Q: What does ωB97M-V/SMD//B3LYP-D4 give for the oxidation of the Ge–Si bond in Ge(SiH₃)(OH)₂-SiH₃ (a cluster model of SiGe) by aqueous H₂O₂ in the presence of H₃O⁺ (multi-step oxidation pathway, 3 extra explicit waters, 1 mol L⁻¹ pre-associated etchant) (remark: this method missed its lab check)?
A: The electronic energy of the third transition state relative to the separated reactants (2 Ge-O bonds form, O-O breaks and 2 H transfers) is 8.9 kJ/mol.